Compound	Space group	Case	Method	Remark	Result
PtFeO$_{2}$	-	slab model of the (11$\bar{2}$0) surface, around 8 Å in thickness, indices relative to the ordered structure's axes	vdW-DF2	-	electronic density of states near the Fermi level (within about 0.2 eV) 0.811 states/eV per atom; spin polarization near the Fermi level -21.71 %; maximum local spin moment 3.161 Bohr magnetons
MnFe$_{7}$	P4/mmm	Cu substituting for Mn, 1 in every 4 substituted	r²SCAN	doubtful: the cell isn't fully relaxed	electronic density of states near the Fermi level (within about 0.4 eV) 0.796 states/eV per atom; spin polarization near the Fermi level -54.41 %; total magnetization of the cell 83.96 Bohr magnetons; maximum local spin moment 3.334 Bohr magnetons
V$_{15}$W	Cmmm	-	HSE	doubtful: it relaxed to a cell whose proportions differ from the given one's by over 8%	electronic density of states near the Fermi level (within about 0.4 eV) 1.057 states/eV per atom
Ir3PtGa4	P4/mmm	(110) surface, 10.3 Å film	r²SCAN+SOC	-	calculated band gap E$_{g}$ 0.0 eV
IrRh2Pt	R-3m	(11-20) surface, 12.2 Å film	GGA-PBEsol	-	surface energy σ 2.9 J/m2
Bi2S2Se	-	neutral Se vacancy in a sheet, 35-atom cell	DFT-LDA	doubtful	calculated maximum gap around the Fermi energy 0.655 eV
In$_{2}$Ga$_{2}$N$_{3}$As(010) surface	Cm	d$_{slab}$ = 8.5 Å	PET-OMat-S (machine-learned potential)	-	surface energy σ 0.5 J/m2
NiSiP$_{2}$(11$\bar{2}$0) surface	P3m1	d$_{slab}$ = 3.4 Å	TASK	-	work function φ 5.1 eV
SrAg5	F-43m	Y substituting for Sr, 1 in 4	LAK	doubtful: it includes the strain energy of another functional's geometry	ΔE$_{sub}$ 0.4 eV
LaZn2In	Pmma	-	GGA-PBEsol	without LO-TO splitting	highest Γ-point phonon frequency 206 cm^-1
CaCu$_{2}$S$_{2}$(11$\bar{2}$0) surface	P$\bar{3}$m1	d$_{slab}$ = 7.7 Å	r²SCAN+D4	-	surface energy σ 0.8 J/m2
ZrReSe$_{4}$	-	two-dimensional crystal	HSE	-	electronic density of states near the Fermi level (within about 0.4 eV) 0.311 states/eV per atom
Sc$_{5}$BiTe$_{4}$	Immm	neutral Sc vacancy defect (site 3 of 3), cell size N$_{atoms}$ = 30	optB86b-vdW	-	electronic density of states near the Fermi level (within about 0.4 eV) 0.681 states/eV per atom
AtCoO6Pb(11-20) slab	P312, trigonal	d_slab = 7.8 Å	r²SCAN+rVV10	-	magnetic moment 0.1 Bohr magnetons per atom
FeRhPd	P4/nmm	(100) surface, 6.7 Å film	TM	doubtful: it includes the strain energy of another functional's geometry	surface energy σ 2.6 J/m2
NdIrP	I41md	-	TM	-	electronic density of states near the Fermi level (within about 0.2 eV) 0.797 states/eV per atom; spin polarization near the Fermi level 31.87 %; maximum local spin moment 2.922 Bohr magnetons
Mg$_{4}$YAg	Pmma	-	GGA-PBEsol	without LO-TO splitting	highest Γ-point phonon frequency 298 cm^-1
SrRhBi(100) surface	P2$_{1}$/m	d$_{slab}$ = 10.9 Å	GGA-PBEsol	-	calculated band gap E$_{g}$ 0.0 eV
L12 TaRh$_{3}$	-	-	optB88-vdW	doubtful: it includes the strain energy of another functional's geometry	E$_{f}$ -0.6 eV atom⁻¹
YScCu2Ga2	P-3m1	(11-20) surface, 4.2 Å film	HSE12	-	work function φ 3.8 eV
Mg$_{3}$Pt$_{7}$	-	slab model of the (100) surface, t$_{film}$ ≈ 14 Å, surface ∥ parent {110}_cubic	GGA-PBEsol	-	work function φ 4.2 eV
Ti2SnN	P63/mmc	-	r²SCAN	-	lattice parameter along the a axis 3.157 angstrom; c lattice constant 13.41 angstrom; crystal density 6.558 g/cc; nearest-neighbor distance averaged over all atoms 2.312 angstrom; shortest nearest-neighbor distance 2.104 angstrom
Pt6Cu5Al	C2/m	Zn substituting for Cu (site 3 of 3), 1 in 15	r²SCAN	-	electronic density of states near the Fermi level (within about 0.4 eV) 0.510 states/eV per atom
TiV$_{2}$Ru(110) surface	F$\bar{4}$3m	d$_{slab}$ = 6.4 Å	HSE	doubtful: it includes the strain energy of another functional's geometry	surface energy σ 2.7 J/m2
Hf$_{4}$NbS$_{10}$	C2/m	-	HSE06+D3(BJ)	-	electronic density of states near the Fermi level (within about 0.4 eV) 0.181 states/eV per atom
TaNbP$_{2}$	Pc	-	GGA-PBEsol	-	E$_{f}$ -1.1 eV atom⁻¹
Y$_{2}$Ni$_{4}$AuAs$_{3}$	P$\bar{4}$m2	neutral Y vacancy defect, 30 atoms per supercell, pure elements as reference	GGA-PBEsol	-	defect formation enthalpy ΔH$_{f}$ 4.4 eV
β-BiTaO$_{4}$	-	Cr substituting for Bi (site 1 of 2), 1 in every 4 substituted	HSE	-	lattice parameter along the a axis 5.410 angstrom; unit-cell parameter b 7.558 angstrom; c lattice constant 7.674 angstrom; average of the 7 shortest interatomic distances from the doping site 2.235 angstrom; volumetric strain based on volume per atom -6.363 %
Pt$_{3}$Pd$_{3}$Zn	P6$_{3}$/m	neutral Pt-on-Zn antisite, 28 atoms per supercell, pure elements as reference	MACE-MPA-0 (machine-learned potential)	-	defect formation enthalpy ΔH$_{f}$ 1.3 eV
MgMn$_{4}$O$_{8}$	C2	S substituting for O (site 4 of 4), 1 in every 16 substituted	r²SCAN	-	total magnetization of the cell 0.000 Bohr magnetons; maximum local spin moment 3.655 Bohr magnetons
In$_{5}$AlSb$_{6}$	P3m1	-	PBE0	-	calculated maximum gap around the Fermi energy 1.141 eV; calculated E$_{LUMO}$ − E$_{HOMO}$ 1.141 eV
Ni$_{4}$ZnAl(100) surface	C2/m	d$_{slab}$ = 11.5 Å	HSE	-	calculated band gap E$_{g}$ 0.0 eV